Simulation summary

## triclinic Pb8S4Se3Te in P-1, neutral missing S atom (site 2 of 2), 32 atoms per supercell, pure elements as reference
SCAN+rVV10 results
remark: doubtful: it includes the strain energy of another functional's geometry
defect formation energy: 2.42 eV